Calculated properties

When VNi5 (C2/m) (+1.5% uniaxial strain along [001], other dimensions held) is calculated with r2SCAN, the density of states within about 0.2 eV of the Fermi level is 1.008 states/eV per atom.